Simulation summary

crystal; symmetry; system; method; result
orthorhombic WTiMo2S8 (tungsten titanium molybdenum sulfide); Imm2, No. 44; +2.4% uniaxial deformation along [001], cell otherwise fixed; rev-vdW-DF2; "density of states within about 0.4 eV of the Fermi level 0.304 states/eV per atom; energy relative to the unstrained cell 5.974 meV/atom; uniaxial stress, positive in tension 4.612 GPa"
rhombohedral LuBiC3N6; R3, No. 146; (0001) biaxial strain, ε = -1%; HLE16; theoretical smallest direct gap 3.590 eV
trigonal BaHfN2O8; P-3m1, No. 164; -; HSE06; mean electron effective mass 0.73 m_e
tetragonal Ru-Pb compound RuPb2; P4/mmm, No. 123; -; MACE-MPA-0 (machine-learned potential); formation energy 0.3 eV/atom